B2GP-PLYP-D3(BJ)//ωB97X-D3(BJ) run on gaseous AlOF2, name: difluorooxoaluminium (remark: not checked against measurements) finished: IE_v = 12.96 eV, adiabatic ionization potential = 12.00 eV, EA (vertical) = 2.99 eV, EA_ad = 3.42 eV, anion vertical detachment energy = 3.86 eV
GGA-PBEsol run on polar orthorhombic (Pca21) ZrO2 with Ti on 6.25% of the cation sites, stress-free, one quasi-random Zr30Ti2O64 cell, uniform polarization reversal with the polar and spacer layers swapping roles (remark: the same calculation in r2SCAN+rVV10 missed its lab check; another path to the same state is lower; real films switch at far lower fields) finished: ideal coercive field from the steepest point of the switching energy profile, forward = 13.4 MV/cm, Ec (intrinsic, max. path slope, backward) = 13.3 MV/cm
HSE06 run on O-site vacancy in amorphous quaternary In–Ga–Zn–O, In:Ga:Zn = 1:1:4, simulation cell of 156 atoms, sample ID 2, Fermi level at the conduction band bottom, energies vs. ½O2 (remark: a learned potential made the glass; not checked against measurements; corrected for the glass's own relaxation) finished: sum of the lowest formation energy and the long-range migration barrier, charge +2 = 3.52 eV
PBEsol on HSE06 geometries run on zinc oxide (ZnO), Mg–vacancy complex (Mg_Zn–V_Zn), charge +1, spin 3/2, about Cs symmetry, nucleus: O with 3 Zn at 2.01 to 2.02 Å, 3.63 Å from the atom with the most spin finished: Fermi contact hyperfine coupling a_iso of ¹⁷O = -5.97 MHz, ¹⁷O anisotropic HFCC A_aniso (A∥ = A_iso + 2A_aniso) = -17.8 MHz, oxygen-17 quadrupole coupling constant (QCC) = -2.59 MHz, Voronoi atomic spin population ρ = 0.431 electrons
PBE0-D3(BJ) run on gas-phase reaction P(OtBu)3 + NH3 → P(NH2)(OtBu)2 + tBuOH finished: imaginary frequency of the transition state (absolute value) = 182 1/cm, internuclear distance of the partially broken N-H bond in the activated complex = 1.043 Å, internuclear distance of the partially broken P-O bond in the activated complex = 2.123 Å, dTS(O-H), forming bond = 1.712 Å, dTS(P-N), forming bond = 1.868 Å
rev-vdW-DF2 run on (2×1) Si(001) with H termination everywhere else, band of the rock of BH2 bonded to Ge and Si (mixed with the twist of BH2 bonded to Ge and Si; one mode per cell) at the reacting site after the step B2H6(g) → BH3* + BH3(g) (at the two atoms of one dimer (bare Si and bare Ge)), 2.4 nm² surface cell (remark: the product may have lower forms) finished: ν̃_harm = 595 1/cm
DD-PBE0 run on interstitial H in amorphous Ga-Zn oxide (Ga:Zn = 5:1), mean over sites, Fermi level at the conduction band minimum, against ½H2 (remark: a learned potential made the glass; not checked against measurements) finished: E_f (q = +1) = 0.56 eV, ΔEf for q = -1, considering only hydridic H for q = -1 = 0.03 eV
scalar-relativistic r2SCAN run on neutral Cd atom interacting with a neutral Os atom in vacuum, putative electronic ground state finished: energy of the HOMO with the atoms 0.4 Å apart = -3.93 eV, energy of the HOMO with the atoms 0.45 Å apart = -4.83 eV, energy of the HOMO with the atoms 0.5 Å apart = -5.39 eV, energy of the HOMO with the atoms 0.6 Å apart = -6.07 eV, energy of the HOMO with the atoms 0.7 Å apart = -5.59 eV, energy of the HOMO with the atoms 0.8 Å apart = -5.48 eV
HSE06 run on an O vacancy near the interface of amorphous SiO2 on amorphous InGaZnO4 (model 2), 1.3 Å into the amorphous InGaZnO4 from interface 2, total charge +1, reaction: H in the O vacancy → the vacancy + H on a nearby anion (remark: one path at one site in one model; the products have a lower arrangement; not checked against measurements) finished: backward barrier = 0.50 eV, reaction energy (negative = exothermic) = 0.48 eV
r²SCAN run on heavily tin-doped Si3Ge (P-4m2) with 12.5% germanium-site substitution (1.5×10²¹ cm⁻³), long-range-ordered alloy, periodic impurities in the neutral charge state, lattice vectors from r2SCAN before doping, defect point group -42m (remark: not checked against measurements) finished: average Sn nearest-neighbor distance = 2.528 Å, Sn displacement from the substitutional site = 0.00 Å, average nearest-neighbor distance of the replaced atom in the undoped crystal = 2.396 Å
ωB97M-V//ωB97X-D3(BJ) run on gas-phase dissociative ionization e⁻ + n-C6H14 → CH3CHCH2CH2CH2CH3 + H⁺ + 2 e⁻, parent molecule: hexane finished: thermochemical threshold at 0 K = 17.61 eV
RPBE on r2SCAN geometries run on Mo (space group Im-3m), La on Mo's site at the top of the slip by 1/2[11-1] on (112) (remark: not checked against measurements) finished: segregation energy at the site closest to the fault plane (negative = bound) = -1.459 eV
vdW-DF2 run on clean Ni(111) surface with adsorbed ethanol, adsorbed as the whole molecule, 1.20 per square nanometre finished: shortest adsorbate–surface O–Ni distance = 2.23 Å
r2SCAN-D4//ωB97X-D3(BJ) run on the gas-phase ion-pair formation e⁻ + MoO2Cl(OH) → MoOCl(OH)⁺ + O⁻ + e⁻ (remark: not checked against measurements) finished: thermochemical threshold at 0 K = 13.53 eV
r²SCAN run on cubic cerium oxide (CeO2) (space group Fm-3m), fluorite, sheared on the (111) plane in the [11-2] direction, all other stresses relaxed to zero finished: length of the most stretched Ce–O bond at 17.5% shear strain = 2.558 Å
r²SCAN run on sphalerite-type AlN with Si occupying 18.8% of the cation sublattice and compensating vacancies occupying 6.25% of it, zero external stress, random alloy modelled by one Al36Si9N48 SQS (remark: not checked against measurements) finished: relative energy with respect to the wurtzite phase = 64.4 meV per formula unit
transition-state theory on r2SCAN+rVV10 run on amorphous Al2O3 film surface with an areal OH density of 7.2/nm², reaction O-[C3H9Si]* + HfCl4 → O-HfCl3* + [C3H9Si]Cl at a full inhibitor layer of (dimethylamino)trimethylsilane (bound by SiMe3(NMe2) + H* → SiC3H9* + C2H7N; 2.7 per nm²), less one molecule per cell,, supercell area 1.11 nm², p_gas = 10 Pa (remark: not checked against measurements; one patch of a glass that a learned potential made; the slab has a lower form; with estimated vibrations) finished: log10(net TOF / s⁻¹) at 150 °C, without competing reactions = -8.6, log10(net TOF / s⁻¹) at 250 °C, without competing reactions = -4.4, log10(net TOF / s⁻¹) at 350 °C, without competing reactions = -1.7
rev-vdW-DF2 run on CH3CH2CH* on Si-terminated IrSi(011) (setting with b < a < c) finished: shortest C-Si distance (adsorbate C, surface Si) = 1.85 Å, shortest C-Ir distance (adsorbate C, surface Ir) = 2.21 Å, maximum C-H bond length within the adsorbate = 1.11 Å, longest C-C bond length in the adsorbate = 1.53 Å
LDA run on wurtzite AlN with 16.7% Mg and 16.7% Zr on the cation sublattice, film orientation (0001), -2% biaxial strain, single quasi-random Al32Mg8Zr8N48 supercell, mono-domain (remark: not checked against measurements) finished: e33 = 1.99 C/m², e31 = -0.78 C/m², e15 = -0.52 C/m², e31,f = -1.73 C/m²
r2SCAN+rVV10 run on H adsorbed on clean Ru(0001), coverage 1.3 nm⁻², 0.76 nm² supercell finished: mean net atomic charge (Bader) before modification, surface Ru that gains 1 added H neighbours = -0.06 e, q_Ru from Bader analysis, averaged over surface Ru with 1 bonded added H, after modification = 0.03 e, mean Ru–Ru back-bond length before modification, for back bonds that stay intact, surface Ru bonded to 1 of the added H = 2.656 Å, average length of the unbroken Ru–Ru back bonds after surface modification, for surface Ru atoms with 1 added H attached = 2.667 Å
transition-state theory on optB88-vdW//r2SCAN+rVV10 run on amorphous HfO2 film surface with an areal OH density of 6.7/nm², reaction OH* + HexSH → C6H13S* + H2O (HexSH = hexanethiol), supercell area 1.19 nm², p_gas = 10 Pa (remark: not checked against measurements; one patch of a glass that a learned potential made) finished: activation energy from the local Arrhenius slope for gaseous product desorption at 250 °C = 0.71 eV, log10 of the rate coefficient for desorption of the gaseous product in s⁻¹ at 250 °C = 9.5
r2SCAN ΔSCF on HSE06 geometries run on SiO2 (amorphous) on Ga2O3(-201) (β phase), O atom (bonded to 2 Si at 1.61 to 1.63 Å with an angle of 170°; 1.4 Å into the amorphous SiO2 from the interface) in a stack (remark: atoms' shifts narrowly missed their lab check; one small model of the interface; includes this model's interface dipole) finished: O 1s photoemission peak shift on the binding-energy scale, measured from the mean position inside the β-Ga2O3 = 1.47 eV
BEEF-vdW on rescaled rev-vdW-DF2 geometries run on inward diffusion of H at the Al/Ni-terminated NiAl(110) surface, 1.4 H atoms/nm², from its most stable site up to 2.15 Å deep to that 2.15 to 4.3 Å deep (remark: not checked against measurements) finished: overall barrier height excluding zero-point energy = 0.56 eV
rev-vdW-DF2 run on SiH2N(CH3)2_ad → SiHN(CH3)2_ad + H_ad on PtSi (011) (Si-terminated, axes b < a < c) (remark: this method missed its lab check) finished: ETS − EIS, with the adsorbed reactant as initial state = 0.97 eV